Calculated properties

Compound	Symmetry	Theory	Result
MgIn2Bi	P4/mmm	r2SCAN+rVV10	electronic density of states N(EF) with SO coupling 0.37 per eV per atom
Y2IrIn8	P4/mmm	r2SCAN	electronic density of states N(EF) with SO coupling 0.37 per eV per atom
Sr9Bi3N2	P-3m1	r2SCAN+rVV10	electronic density of states N(EF) with SO coupling 0.22 per eV per atom
BaLaSn	I4/mmm	r2SCAN	electronic density of states N(EF) with SO coupling 0.49 per eV per atom
Ni3Ir8	C2/m	r2SCAN	electronic density of states N(EF) with SO coupling 1.02 per eV per atom; E_coh with spin-orbit coupling 5.89 eV/atom
Pd4AuZn5	P4/mmm	r2SCAN	electronic density of states N(EF) with SO coupling 0.24 per eV per atom
PuGa3	P63/mmc	r2SCAN	electronic density of states N(EF) with SO coupling 0.98 per eV per atom
Ca6Bi2NS	Fm-3m	r2SCAN+rVV10	electronic density of states N(EF) with SO coupling 0.35 per eV per atom
Pd3Cu4Au	P4/mmm	r2SCAN	electronic density of states N(EF) with SO coupling 0.26 per eV per atom
CrPd12Sb3	P4/mmm	r2SCAN	electronic density of states N(EF) with SO coupling 0.31 per eV per atom
PtAsS4	C2/m	r2SCAN+rVV10	electronic density of states N(EF) with SO coupling 0.54 per eV per atom
LiPu2Cl8	C2/m	r2SCAN+rVV10	electronic density of states N(EF) with SO coupling 0.60 per eV per atom